DFT results

Compound  Method  Newly formed Pt–I bond distance in product 1 [Å]  First-product Mayer bond order for the newly created Pt–I bond  Partial atomic charge (Hirshfeld) on Pt in product 1 [e]  Interatomic distance R(H-C) of the newly created bond in the second product [Å]  Mayer's bond order for the new hydrogen-carbon bond in the second-listed product
gas-phase protolysis Pt(MeCp)(CH3)I2 + HI → Pt(MeCp)I3 + CH4  ωB97X-D3(BJ)  2.58  0.83  0.37  1.10  1.00